Compound & Case & Method & Remark & C 1s BE (vs. E_vac of the adsorbate-free surface, one-point calibration to experiment) [eV] \\
\hline
(0001) surface of α-quartz (SiO₂) with 9.7 geminal silanol groups per nm² & C atom (in C3H10N, which has no bond to the surface; bonded to 2 H, N and C) of reacted HNEtMe (turned into C3H10N (with H from the slab, with no bond to the surface)), 0.70 nm⁻² coverage & r2SCAN ΔSCF on r2SCAN+rVV10 geometries & its lab check passed, but had no case like this; other products may be lower & 292.51 \\